Within DFT (r2SCAN), cubic Si (Fd$\bar{3}$m) (under (001)[100] shear, all other stress components relaxed) is found to have a lowest phonon frequency at 14% shear strain (small-supercell wavevectors, translational modes excluded, negative if imaginary) of 4.18 THz and a lowest phonon frequency at 21% shear strain (small-supercell wavevectors, translational modes excluded, negative if imaginary) of 3.92 THz.
the gas-phase reaction cyclo[C(CH2)CHCHCHCH] → cyclo[C(CH2)CHCCHCH] + H was studied in a collision-limit estimate on r²SCAN-D4//PBE0-D3(BJ) with Lindemann falloff (remark: not checked against measurements), where its log10(k$_{max}$ / s⁻¹) at 300 °C in 100 Pa N$_2$, with k$_{max}$ an upper bound on the rate constant equals -25.1.
Within r²SCAN-D4//ωB97X-D3(BJ), the gas-phase silylation ScCp2Cl + SiH4 → Sc(SiH3)Cp2 + HCl (remark: not checked against measurements) is found to have a Δ$_r$H(298 K) of 200.8 kJ/mol.
Within CCSD(T)//ωB97X-D3(BJ), the gas-phase dissociative ionization e⁻ + S(OMe)2 → S(OMe)⁺ + OCH3 + 2 e⁻ (remark: not checked against measurements) is found to have a thermodynamic threshold energy at 0 K of 11.68 eV.
A C atom (in C2H5F4W; bonded to 2 H, C and W) of the adsorbed product of the step O-WF5* + BEt3 → O-WEtF4* + BEt2F (earlier: WF6 binds at O-H and loses F as HF) on α-cristobalite SiO2(101) with 4.9 single silanols per nm² (coverage 0.61 per nm²) was studied in HSE06 ΔSCF on r²SCAN+rVV10 geometries (remark: its lab check passed, but had no case like this; the product may have lower forms), where its C 1s BE (vs. E$_{vac}$ of the adsorbate-free surface, one-point calibration to experiment) equals 290.14 eV.
Within scalar-relativistic r²SCAN, the beryllium–platinum neutral-atom pair in isolation (head-on impact, CM-frame energies, lowest electronic state obtained) (remark: not checked against measurements; lacks spin-orbit coupling, which matters here) is found to have a minimum approach distance at an energy of 1 eV of 1.400 angstrom, a minimum approach distance at an energy of 3 eV of 1.341 angstrom, a minimum approach distance at an energy of 10 eV of 1.209 angstrom, a minimum approach distance at an energy of 30 eV of 1.030 angstrom and a minimum approach distance at an energy of 100 eV of 0.798 angstrom.
Within r²SCAN+rVV10, the reaction Ge-H* + SiCl4 → Ge-SiCl3* + HCl (ligand exchange on a hydrogen-ended surface) on Ge(100)-(2×1), with one H on each dimer atom (1.28 nm² cell) is found to have a ZPE shift of the forward reaction barrier, from the adsorbed state of -0.08 eV, a ΔZPE of the transition state relative to the separated reactants of -0.06 eV, a zero-point vibrational energy (ZPVE) correction to the adsorption energy of the reactant before it reacts of 0.02 eV and a zero-point vibrational energy (ZPVE) correction to the reaction energy between separated reactants and separated products of -0.04 eV.
rhombohedral Sr$_3$Ag$_2$ (R$\bar{3}$) (r2SCAN-relaxed structure) was studied in HSE06 + Boltzmann transport with a constant mean free path (remark: the same calculation in r2SCAN missed its lab check), where its initial slope dρ_H/dB of the ordinary Hall resistivity for B ∥ a at 295 K (negative if electron-like) equals -1.60 ×10⁻¹⁰ m³/C, its 295 K low-field ordinary Hall coefficient (B along c, electrons negative, holes positive) equals -1.65 ×10⁻¹⁰ m³/C and its direction-averaged ordinary low-field Hall coefficient R$_H$ at 295 K (negative for electrons) equals -1.62 ×10⁻¹⁰ m³/C.
Within hybrid DFT (HSE06), Ag diffusing interstitially in monoclinic HfZrO$_4$ (Pc) (an ordered alloy, path: the lowest for long-range travel along one line, charge +2) (remark: not checked against measurements) is found to have a migration barrier of 1.72 eV.
gaseous Zr(OiPr)2⁻ (doublet, anion of: diisopropoxozirconium) was studied in ωB97X-D3(BJ), where its Zr–O interatomic distance (central atom to ligand) equals 1.982 angstrom and its angle subtended at Zr by two O atoms equals 177 degrees.
Within LAK with a full core hole on r²SCAN geometries, an O atom (neighbours Zn at 1.98 Å (which has 3 O), In at 2.08 Å (6 O), In at 2.16 Å (6 O); 3.37 Å from the defect) at an O vacancy (charge 0; the missing O was bonded to 1 In and 2 Zn; nearest metals In at 1.8 Å, Zn at 1.8 Å, Zn at 2.2 Å, Zn at 2.8 Å and In at 3.4 Å) in a-InGaZnO (In:Ga:Zn = 1:1:2) (remark: such values missed their lab check; a learned potential made the glass) is found to have an O K-edge NEXAFS onset shift referenced to the same atom without the defect of -0.70 eV and an O K-edge absorption centroid shift relative to the same atom without the defect of 0.09 eV.
Within DFT (r2SCAN), an SnS-type monolayer of SnTe (at -4% biaxial strain, relaxed from a polar start) (remark: not checked against measurements) is found to have a lattice parameter in the armchair direction of 4.502 angstrom, a lattice parameter in the zigzag direction of 4.325 angstrom, a thickness between the outermost atomic planes of 3.16 angstrom, an armchair component of the polar cation displacement of 0.077 angstrom, an in-plane component of the 2D polarization of 106 pC/m and an effective charge per metal atom averaged over the polar displacement of 8.4 e.
Within HSE06-D3//r²SCAN+rVV10, pyridine adsorbed on bare hexagonal La2O3(0001) (coverage 0.83 per nm², intact) is found to have an energy of adsorption, negative when adsorption is favorable of -0.96 eV.
A15 Mo$_3$Si (r2SCAN-relaxed structure) was studied in hybrid DFT (HSE06), where its ballistic-limit conductance per cross-sectional area, current crossing the (001) plane equals 0.809 ×10¹⁵ S/m², its ballistic-limit conductance per cross-sectional area, current crossing the (110) plane equals 0.764 ×10¹⁵ S/m² and its ballistic-limit conductance per cross-sectional area, current crossing the (111) plane equals 0.765 ×10¹⁵ S/m².
Within hybrid DFT (HSE06), As on Si's site in beta-Si3N4 (P63/m) (charge -2, spin 1/2, about C1 symmetry, nucleus: Si with 4 N at 1.70 to 1.75 Å, 2.7 Å from the atom with the most spin) (remark: this charge is never the stable one) is found to have an atomic spin population (Voronoi partitioning) of 0.033 electrons, a s contribution to the site's PAW-sphere spin magnetisation of 0.001 electrons, an integrated p spin density inside the atomic PAW sphere of 0.002 electrons and a d-projected spin magnetization within the atom's PAW sphere of 0.008 electrons.
the aqueous conversion of [In(C2H3N3)(OH)(H2O)4]²⁺ (octahedral, singlet, ligand bound by 1 ring N, protonated at ring N) to [In(C2H3N3)(OH)(H2O)5]²⁺ (pentagonal bipyramidal, singlet, ligand bound by 1 ring N, protonated at ring N) (balanced by liquid water; ligand, in any protonation state: 1,2,3-triazole) was studied in LC-ωPBE-D3(BJ)/SMD//B3LYP-D4 with no outer waters (remark: not checked against measurements), where its Gibbs energy change under standard-state conditions at 25 °C equals 24.8 kJ/mol.
Within HSE06 (relaxed in HSE06), V_O defect in amorphous In-Ga-Zn oxide, In/Ga/Zn = 2/3/1 (174-atom cell, configuration 6) (remark: a learned potential made the glass; not checked against measurements; a lower path may be missing) is found to have an E$_m$ (long-range, from the deepest site), q = +2 of 1.74 eV.
A Ga atom (bonded to 4 O; 3.59 Å from the defect) at interstitial H (charge -1; as H on metal; nearest metals In at 1.8 Å, Zn at 2.0 Å, In at 2.8 Å, Ga at 2.9 Å and Zn at 3.2 Å) in a-InGaZnO (In:Ga:Zn = 1:3:2) was studied in DFT (r2SCAN) (remark: such values missed their lab check; a learned potential made the glass; usually not the lowest form at this charge), where its ⁷¹Ga quadrupole coupling constant (C_Q) equals 9.5 MHz and its EFG asymmetry parameter η equals 0.86.
A vacancy–Cl defect pair (V$_{\mathrm{O}}$–Cl$_{\mathrm{O}}$) in C-type Sc$_2$O$_3$ (ground-state configuration along the migration path) was studied in hybrid DFT (HSE06) (remark: a rival form or path lies close; not checked against measurements), where its min eig(P$_{ij}$), elastic dipole tensor, q = +3, E$_F$ − E$_{VBM}$ = 0 (positive for expansion) equals 7.7 eV, its second-largest principal value of the elastic dipole tensor P$_{ij}$ at q = +3 with the Fermi level at the valence band edge (positive sign for expansion) equals 18.0 eV and its highest principal component of the elastic dipole tensor, P$_{max}$ (charge state +3, Fermi level at the valence band maximum, positive for expansion of the host) equals 20.4 eV.
Within RPBE, off-center B on the Mo site in tetragonal MoSi$_2$ (I4/mmm) (remark: not checked against measurements) is found to have a formation energy above that of the most favorable B site, at the Mo-rich extreme where the formation energy of a native defect falls to zero of 7.39 eV, a formation energy above that of the most favorable B site, at the Si-rich extreme where the formation energy of a native defect falls to zero of 0.02 eV and a formation energy relative to the most stable B site, at the midpoint of the chemical potential range of 3.38 eV.
Within CCSD(T)//ωB97X-D3(BJ), the gas-phase oxidative addition Ru(CO)4 + HCl → RuHCl(CO)4 (remark: the same calculation in ωB97M-V missed its lab check on transition metals' reaction enthalpies) is found to have a Δ$_r$H(298 K) of -135.5 kJ/mol.
Within ωB97M-V//r²SCAN+rVV10, hydroxylated bixbyite Y$_2$O$_3$(111) (3.1 bridging OH per nm²) with adsorbed CH$_4$ (non-dissociative adsorption, θ = 0.52 nm⁻²) (remark: not checked against measurements) is found to have an energy of adsorption, negative when adsorption is favorable of -0.32 eV.
Within DFT (r2SCAN), a free-standing 0.51 nm thick (111) film of CoSi2 (Fm-3m) (5 atomic layers, both faces Si-terminated and cut 1.53 Å above the next Si layer) (remark: not checked against measurements) is found to have an energy per atom relative to the bulk crystal at 0 K (excess atoms referenced to diamond-structure Si) of 0.608 eV per atom and an excess energy per unit nominal surface area at 0 K with diamond-structure silicon as the reference for surplus atoms of 1.99 J m⁻².
diffusion of the Al vacancy along the Σ5 (210)[001] symmetric tilt grain boundary in L12 Al3Sc was studied in RPBE (remark: not checked against measurements), where its migration barrier along [001] equals 0.53 eV, its migration barrier along [1$\bar{2}$0] equals 0.36 eV, its lowest-direction migration energy relative to bulk equals -0.54 eV and its migration barrier in the easiest direction minus the bulk's, plus the segregation energy equals -1.29 eV.
Within DFT (r2SCAN), a single interstitial W atom in a-TaC (initial guess: largest voids, structure relaxed, mean across sites) (remark: this method missed its lab check; a learned potential made the glass; a lower path may be missing; the glass settled further at some sites; single hops understate the barrier to diffusion) is found to have a min E$_m$ (single hop) of 2.10 eV and a solution energy at the transition state of the lowest-barrier hop (bulk W reference) of 1.97 eV.
gaseous VO(OH)2 (name: dihydroxooxovanadium) was studied in binary-encounter-Bethe (BEB) theory on Hartree-Fock orbitals with an ωB97M-V threshold (remark: not checked against measurements; its ionization threshold is unsure; Hartree-Fock's electronic state may differ from DFT's), where its electron collisional ionisation rate coefficient in a Maxwellian plasma with kT_e = 2 eV equals 1.3e-16 m³/s, its electron collisional ionisation rate coefficient in a Maxwellian plasma with kT_e = 3 eV equals 1e-15 m³/s, its electron collisional ionisation rate coefficient in a Maxwellian plasma with kT_e = 5 eV equals 7.5e-15 m³/s and its electron collisional ionisation rate coefficient in a Maxwellian plasma with kT_e = 10 eV equals 4.4e-14 m³/s.
Within r²SCAN-D4//ωB97X-D3(BJ), the gas-phase dissociation MoEt → Mo + C2H5 (remark: not checked against measurements) is found to have an energy required to break the bond at T = 0 K of 1.74 eV.
Al-substituted rutile TiO$_2$ with interstitial hydrogen (8-f.u. supercell, 2 Al_Ti, 2 H_i) (lowest-energy config. found, stress = 0, SG P1, ideal rutile axes, a ≤ b) was studied in PBEsol on r²SCAN+rVV10 geometries (remark: not checked against measurements), where its average BEC of Ti along a equals 5.13 e, its mean Born charge of titanium in the b direction equals 5.41 e, its Born effective charge along c averaged over all Ti ions equals 6.73 e, its average BEC of Al along a equals 3.79 e, its mean Born charge of aluminum in the b direction equals 3.61 e and its Born effective charge along c averaged over all Al ions equals 3.48 e.
interstitial C at the coincidence interface of C54 TiSi2(001) with two sheets of graphene (one solute atom per 0.59 nm², matched at 1:4 surface cells, rotated by 0.1°, graphene strained by -2.8% and -3.4%, with a the shortest axis and c the longest) was studied in r²SCAN+rVV10 (remark: not checked against measurements; an idealized interface, with no sites tried inside the graphene), where its interstitial segregation energy from bulk TiSi$_2$ at the lowest-energy segregation site (negative if exothermic) equals -1.57 eV.
Within rev-vdW-DF2, a single B-for-Al substitution 2.1 Å under the mixed Al–Co termination of CoAl(110) (remark: this method missed its lab check on pure metals) is found to have a ΔE$_{sub}$ (B from BH$_3$(g) − 3/2 H$_2$(g), Al to Al(s)) of 0.36 eV and a seg. energy (ref. like site at depth 4.1 Å, negative favors this site) of -0.42 eV.
Te substituting for C (Te$_{\mathrm{C}}$) in 3C-SiC (F$\bar{4}$3m) was studied in DFT (r2SCAN), where its tellurium Bader net charge at a total defect charge of +2 equals -1.36 e and its tellurium Bader net charge at a total defect charge of +1 equals -1.34 e.
Within scalar-relativistic Hartree-Fock, the sulfur–copper neutral-atom pair in isolation (state: lowest found, energy reference: free atoms) (remark: not checked against measurements) is found to have an E$_{int}$ at R = 1.8 Å of 0.123 eV.